{"compound": "gaseous SiCl3(OSiMe3)⁻", "system": "doublet, anion of: trichloro(trimethylsiloxy)silane", "method": "ωB97X-D3(BJ)", "largest Cl-Si-O angle (at the central atom) [degrees]": 105}
{"compound": "In-Zn-O in the amorphous phase (In:Zn at. ratio 5:1)", "system": "O atom (bonded to 4 In at 2.12 to 2.23 Å), quenched, defect-free, sample ID 1", "method": "r2SCAN", "remark": "such values missed their lab check; a learned potential made the glass", "¹⁷O quadrupolar coupling constant C_Q [MHz]": 1.19, "EFG asymmetry parameter η": 0.76}
{"compound": "adsorbed MoO2Cl2 on Mo(110) with preadsorbed CH3 at 3.6 per nm²", "system": "lateral cell area: 1.12 nm²", "method": "rev-vdW-DF2", "net QTAIM charge on the adsorbate [e]": -2.18, "change in work function due to adsorption [eV]": 0.71, "wavenumber of the stiffest harmonic adsorbate mode [cm^-1]": 502}
{"compound": "the reaction RuCl2(CO)3* + AlH3* → RuCl(CO)3* + AlH3Cl* on Ru(0001)", "method": "rev-vdW-DF2", "remark": "the saddle has no imaginary mode on a rigid slab; the saddle is mainly another motion than the bond's breaking", "ruthenium-chlorine distance in the activated complex (bond being broken) [Å]": 3.00, "TS Cl···Al distance (bond formation) [Å]": 2.57, "Bader charge on the adsorbate in the transition state (net) [e]": -0.90, "ΔE_ZPE‡ for the forward reaction [eV]": -0.02}
{"compound": "In-Ga-O in the amorphous phase (In:Ga at. ratio 3:1)", "system": "In atom (bonded to 6 O; 3.93 Å from the defect) at an O vacancy (charge 0; the missing O was bonded to 2 In and 1 Ga; nearest metals Ga at 1.6 Å, In at 2.0 Å, In at 2.2 Å, Ga at 3.0 Å and In at 3.5 Å)", "method": "LAK on r2SCAN geometries", "remark": "such values missed their lab check, which had only other elements; a learned potential made the glass", "C_Q(¹¹⁵In) [MHz]": 274}
{"compound": "a-Al2O3 (7.2 OH/nm²)", "system": "reaction EtI → I* + C2H5* (EtI = iodoethane), supercell area 1.11 nm², p_gas = 10 Pa", "method": "transition-state theory on optB88-vdW//r2SCAN+rVV10", "remark": "r2SCAN+rVV10 missed its lab check on sticking probabilities; one patch of a glass that a learned potential made; other bonds change too; the slab has a lower form; with estimated vibrations", "decadic logarithm of the rate coefficient in s⁻¹ for reaction out of the adsorbed state at 250 °C": -0.2}
{"compound": "sinoite (disilicon dinitride oxide)", "system": "Zn substituting for Si, charge -1, spin 1/2, about C1 symmetry, nucleus: Si with 1 O at 1.62 Å and 3 N at 1.71 to 1.73 Å, 1.73 Å from the atom with the most spin, the higher in isotropic coupling's size of 2 such", "method": "PBEsol on HSE06 geometries", "remark": "the isotropic part lacks core polarization", "isotropic HFCC of ²⁹Si [MHz]": 20.7, "axial spin-dipolar term b of the ²⁹Si A-tensor (A∥ = a_iso + 2b) [MHz]": -0.17}
{"compound": "Mo-O bond breaking by HF(aq) in MoO3 modeled as a MoO2(OH)-OMoO2OH cluster", "system": "3 additional explicit H₂O, etchant at 1 mol L⁻¹, path starting with binding of the new group at the metal center", "method": "ωB97M-V/SMD//B3LYP-D4", "remark": "this method missed its lab check; the change with temperature is unreliable; the metal has fewer neighbors than in many solids, so may react far more easily than its film; the metal may hold too few waters; ωB97M-V's barriers on metals are below measured ones; forms with a further bridge, which can be much lower, were left out", "Δ‡G at 80 °C (greatest increase from the reactants or any preceding local minimum) [kJ mol⁻¹]": 68.3, "log10 of the Eyring rate constant per bond (s⁻¹) at 80 °C and 1 M etchant": 2.8}
{"compound": "Au", "space_group": "Fm-3m", "system": "Zr on Au's site next to a vacancy of Au, in the lowest form on its migration path", "method": "r2SCAN", "remark": "the same calculation in PBEsol missed its lab check", "relaxation volume [Å³]": -4.1}
{"compound": "H2O* → OH* + H* on O-precovered, Si-terminated tetragonal MoSi2(112) (14.5 O/nm²)", "system": "lateral cell area: 1.24 nm²", "method": "RPBE//rev-vdW-DF2", "remark": "the surface itself rearranges; the layer has a lower arrangement that the search missed; the barrier may be too high, as the path starts above the reactants' lowest state; the layer rearranges into a higher form than its reference, and a lower one may exist; may include a further rebuilding of the surface", "energy barrier for the surface reaction from the adsorbed initial state [eV]": 1.39}
{"compound": "saddle-point configuration for an inward H hop at the (Co,Si)-terminated CoSi(100) surface", "system": "10.3 hydrogen adatoms per square nanometer (8 per cell), all left on the surface but the most weakly bound, which is between its best surface site and its best buried site no deeper than 2.15 Å", "method": "rev-vdW-DF2", "height of H relative to the top atomic plane of the clean surface [Å]": -1.24, "nearest-neighbor H–Co distance [Å]": 1.60, "distance from H to its nearest H neighbor in the adlayer [Å]": 2.68, "net Bader charge of H [e]": -0.23}
{"compound": "aqueous conversion of [Mn(SO4)(H2O)5] (octahedral, sextet, ligand bound by 1 sulfuryl O) to [Mn(SO4)(H2O)4] (octahedral, sextet, ligand bound by 2 sulfuryl O)", "system": "balanced by liquid water; ligand, in any protonation state: sulfate", "method": "PBE0-D3(BJ)/SMD//B3LYP-D4 with no outer waters", "remark": "not checked against measurements", "change in standard Gibbs free energy at 25 °C [kJ mol⁻¹]": 10.3}
{"compound": "diamond cubic silicon", "space_group": "Fd-3m, #227", "system": "N in an interstitial position paired with As on a lattice site, charge +1, spin 1/2, about C1 symmetry, nucleus: Si with 4 Si at 2.33 to 2.36 Å, 3.72 Å from the atom with the most spin, the higher in isotropic coupling's size of 2 such", "method": "r2SCAN on HSE06 geometries", "remark": "this charge is never the stable one; the isotropic part lacks core polarization", "isotropic HFCC of ²⁹Si [MHz]": -25.5, "axial spin-dipolar term b of the ²⁹Si A-tensor (A∥ = a_iso + 2b) [MHz]": -3.57}
{"compound": "bare C54-TiSi2(001)", "system": "surface Ti atom (bonded to 8 Si, and to O of the adsorbate; level with the adsorbate-free surface's top heavy atom) beside intact adsorbed iPrOH, coverage 0.64 per nm²", "method": "r2SCAN+rVV10", "remark": "the thin slab distorts; the surface is metastable, as it has a lower form", "smallest bonded Ti–Si distance [Å]": 2.58, "longest Ti–Si bond length [Å]": 2.89, "titanium–oxygen bond distance to the adsorbate [Å]": 2.12}
{"compound": "initially bare bixbyite In2O3(111), after replacing 5.1 O per nm² by 2 Br each", "system": "1.78 nm² cell", "method": "r2SCAN+rVV10", "remark": "a rebuilt layer, which a real surface needn't reach", "energy of the highest occupied electronic state in the slab's upper half, with the vacuum level at zero [eV]": -7.59, "lowest empty level of the top half of the slab, measured from vacuum [eV]": -5.34}
{"compound": "noncentrosymmetric orthorhombic Pca2₁ polymorph of HfO2", "system": "(001) thin film, +1% biaxial misfit strain, collective polarization reversal with the roles of the polar and spacer layers interchanged", "method": "r2SCAN", "remark": "the same calculation in r2SCAN+rVV10 missed its lab check; real films switch at far lower fields", "intrinsic Ec from the steepest slope of the path (forward) [MV/cm]": 18.3, "theoretical intrinsic coercivity from the steepest slope of the polarization-reversal path, backward [MV/cm]": 17.8}